DFT results

Compound & Case & Functional & Remark & Result \\
\hline
amorphous In-Ga-Zn oxide (In:Ga:Zn = 1:4:1) & O atom (bonded to 2 Ga and 1 Zn; 3.09 Å from the defect) at an O vacancy holding one H (charge +1; as H on metal; the missing O was bonded to 1 In, 1 Ga and 1 Zn; nearest metals Ga at 1.9 Å, In at 2.2 Å, Zn at 2.2 Å, Ga at 3.4 Å and Ga at 3.6 Å) & HSE06 on r2SCAN geometries & such values missed their lab check; a learned potential made the glass & electric quadrupole coupling constant C_Q of the O-17 nucleus 6.13 MHz \\
a-InGaZnO (In:Ga:Zn = 2:1:3) & O atom (bonded to 1 In, 1 Ga and 1 Zn; 3.09 Å from the defect) at an O vacancy holding one H (charge +1; as H on metal; the missing O was bonded to 1 Ga and 3 Zn; nearest metals Zn at 1.8 Å, Zn at 2.0 Å, Zn at 2.3 Å, Ga at 2.9 Å and Zn at 3.4 Å) & DFT (r2SCAN) & such values missed their lab check; a learned potential made the glass & electric quadrupole coupling constant C_Q of the O-17 nucleus 5.62 MHz; EFG tensor asymmetry 0.32 \\
amorphous Ga-Zn-O with Ga:Zn = 2:1 & O atom (bonded to 2 Ga and 1 Zn at 1.84 to 1.90 Å), defect-free, quenched sample 7 & LAK on r2SCAN geometries & such values missed their lab check; a learned potential made the glass & electric quadrupole coupling constant C_Q of the O-17 nucleus 4.96 MHz \\
amorphous In-Ga-O with In:Ga = 2:1 & O atom (bonded to 1 In and 2 Ga; to 2 In and 2 Ga without the defect; 3.68 Å from the defect) at an O vacancy holding two H (charge +2; as one H on metal and a hydroxyl; the missing O was bonded to 1 In and 2 Ga; nearest metals Ga at 1.8 Å, Ga at 2.0 Å, In at 2.6 Å, In at 3.3 Å and In at 3.3 Å) & LAK on r2SCAN geometries & such values missed their lab check; a learned potential made the glass; includes a lasting rearrangement of the glass & electric quadrupole coupling constant C_Q of the O-17 nucleus -3.20 MHz \\
amorphous In-Ga-O with In:Ga = 1:5 & O atom (bonded to 1 In and 2 Ga; 2.99 Å from the defect) at an O vacancy (charge +2; the missing O was bonded to 2 Ga; nearest metals Ga at 2.7 Å, Ga at 2.7 Å, Ga at 2.9 Å, Ga at 2.9 Å and Ga at 3.4 Å) & DFT (r2SCAN) & such values missed their lab check; a learned potential made the glass; includes a lasting rearrangement of the glass & electric quadrupole coupling constant C_Q of the O-17 nucleus 4.00 MHz; EFG tensor asymmetry 0.51 \\
amorphous Ga-Zn-O with Ga:Zn = 5:1 & O atom (bonded to 2 Ga and 1 Zn; 3.22 Å from the defect) at an O vacancy (charge 0; the missing O was bonded to 3 Ga; nearest metals Ga at 1.5 Å, Ga at 1.5 Å, Ga at 2.0 Å, Ga at 3.2 Å and Zn at 3.3 Å) & HSE06 on r2SCAN geometries & such values missed their lab check; a learned potential made the glass & electric quadrupole coupling constant C_Q of the O-17 nucleus -5.09 MHz \\
amorphous In-Ga-Zn oxide (In:Ga:Zn = 3:2:1) & O atom (bonded to 2 In and 1 Ga; 2.90 Å from the defect) at an O vacancy holding two H (charge 0; as two H on metals; the missing O was bonded to 1 In and 2 Ga; nearest metals Ga at 2.1 Å, In at 2.1 Å, Ga at 2.4 Å, Ga at 3.2 Å and In at 3.7 Å) & DFT (r2SCAN) & such values missed their lab check; a learned potential made the glass & electric quadrupole coupling constant C_Q of the O-17 nucleus 3.88 MHz; EFG tensor asymmetry 0.74 \\
amorphous Ga-Zn oxide (Ga:Zn = 1:1) & O atom (bonded to 2 Ga and 1 Zn; 2.96 Å from the defect) at an O vacancy holding two H (charge 0; as two H on metals; the missing O was bonded to 2 Ga and 1 Zn; nearest metals Ga at 1.8 Å, Zn at 2.0 Å, Zn at 3.0 Å, Zn at 3.1 Å and Ga at 3.2 Å) & HSE06 on r2SCAN geometries & such values missed their lab check; a learned potential made the glass; includes a lasting rearrangement of the glass; the sign means little, as η is near 1 & electric quadrupole coupling constant C_Q of the O-17 nucleus -4.07 MHz \\
amorphous In-Zn-O with In:Zn = 1:2 & O atom (bonded to 2 In and 2 Zn; 3.66 Å from the defect) at an O vacancy (charge +2; the missing O was bonded to 2 In and 2 Zn; nearest metals Zn at 1.9 Å, In at 1.9 Å, Zn at 2.0 Å, In at 2.5 Å and Zn at 3.0 Å) & DFT (r2SCAN) & such values missed their lab check; a learned potential made the glass & electric quadrupole coupling constant C_Q of the O-17 nucleus 1.37 MHz; EFG tensor asymmetry 0.43 \\
amorphous In-Ga-O with In:Ga = 1:2 & O atom (bonded to 1 In and 2 Ga; 3.08 Å from the defect) at an O vacancy holding one H (charge +1; as H on metal; the missing O was bonded to 2 Ga; nearest metals Ga at 1.8 Å, Ga at 2.0 Å, Ga at 2.7 Å, In at 3.3 Å and In at 3.6 Å) & DFT (r2SCAN) & such values missed their lab check; a learned potential made the glass & electric quadrupole coupling constant C_Q of the O-17 nucleus 5.31 MHz; EFG tensor asymmetry 0.43 \\
amorphous In-Zn oxide (In:Zn = 2:1) & O atom (bonded to 3 In and 1 Zn; 3.67 Å from the defect) at interstitial H (charge +1; as a hydroxyl; nearest metals Zn at 2.4 Å, In at 2.8 Å, In at 2.8 Å, In at 2.9 Å and In at 3.2 Å) & HSE06 on r2SCAN geometries & such values missed their lab check; a learned potential made the glass & electric quadrupole coupling constant C_Q of the O-17 nucleus 2.30 MHz \\
amorphous In-Ga-O with In:Ga = 3:1 & O atom (bonded to 4 In; 2.70 Å from the defect) at interstitial H (charge +1; as a hydroxyl; nearest metals In at 2.5 Å, In at 2.7 Å, In at 2.9 Å, In at 3.0 Å and In at 3.1 Å) & HSE06 on r2SCAN geometries & such values missed their lab check; a learned potential made the glass & electric quadrupole coupling constant C_Q of the O-17 nucleus 1.27 MHz \\
low-density amorphous structure of InGaZnO$_{4}$ at 5.24 grams per cubic centimetre & O atom (bonded to 3 Zn; 2.98 Å from the defect) at an O vacancy holding one H (charge -1; as H on metal; the missing O was bonded to 1 In, 1 Ga and 1 Zn; nearest metals Ga at 1.5 Å, Zn at 1.7 Å, In at 2.3 Å, Zn at 3.0 Å and Zn at 3.3 Å) & DFT (r2SCAN) & such values missed their lab check; a learned potential made the glass; it may ionize in a larger cell; metals trap two of the electrons, and in HSE06 such forms are almost never as stable as charge +1; the sign means little, as η is near 1 & electric quadrupole coupling constant C_Q of the O-17 nucleus -3.14 MHz; EFG tensor asymmetry 0.97 \\
a-InGaZnO (In:Ga:Zn = 2:3:1) & O atom (bonded to 3 In and 1 Ga; 2.91 Å from the defect) at an O vacancy (charge 0; the missing O was bonded to 1 In and 2 Ga; nearest metals In at 1.6 Å, Ga at 1.8 Å, Ga at 2.1 Å, In at 2.9 Å and In at 3.6 Å) & HSE06 on r2SCAN geometries & such values missed their lab check; a learned potential made the glass & electric quadrupole coupling constant C_Q of the O-17 nucleus 1.98 MHz \\
a-InGaZnO (In:Ga:Zn = 1:3:6) & O atom (bonded to 4 Zn; 3.12 Å from the defect) at two interstitial H from a split H2 (charge 0; as one H on metal and a hydroxyl; the metals nearest to either H are Zn at 1.7 Å, Zn at 1.8 Å, Ga at 2.3 Å, Zn at 2.5 Å and In at 2.7 Å) & LAK on r2SCAN geometries & such values missed their lab check; a learned potential made the glass & electric quadrupole coupling constant C_Q of the O-17 nucleus 1.75 MHz \\
a-InGaZnO (In:Ga:Zn = 3:1:1) & O atom (bonded to 3 In; 2.59 Å from the defect) at interstitial H (charge +1; as a hydroxyl; nearest metals In at 2.5 Å, Ga at 2.6 Å, In at 2.7 Å, In at 2.7 Å and In at 2.7 Å) & DFT (r2SCAN) & such values missed their lab check; a learned potential made the glass & electric quadrupole coupling constant C_Q of the O-17 nucleus 6.60 MHz; EFG tensor asymmetry 0.20 \\
amorphous In-Ga-Zn oxide (In:Ga:Zn = 4:1:1) & O atom (bonded to 1 In, 1 Ga and 1 Zn; 3.16 Å from the defect) at an O vacancy (charge 0; the missing O was bonded to 2 In and 1 Ga; nearest metals In at 1.3 Å, In at 1.9 Å, Ga at 2.6 Å, Zn at 3.1 Å and In at 3.9 Å) & DFT (r2SCAN) & such values missed their lab check; a learned potential made the glass & electric quadrupole coupling constant C_Q of the O-17 nucleus 4.70 MHz; EFG tensor asymmetry 0.45 \\
amorphous In-Ga oxide (In:Ga = 1:1) & O atom (bonded to 1 In and 2 Ga at 1.85 to 2.29 Å), defect-free, quenched sample 5 & LAK on r2SCAN geometries & such values missed their lab check; a learned potential made the glass & electric quadrupole coupling constant C_Q of the O-17 nucleus 5.34 MHz \\
In$_{2}$O$_{3}$ with an amorphous structure & O atom (bonded to 4 In at 2.16 to 2.60 Å), defect-free, quenched sample 5 & LAK on r2SCAN geometries & such values missed their lab check; a learned potential made the glass & electric quadrupole coupling constant C_Q of the O-17 nucleus -2.40 MHz \\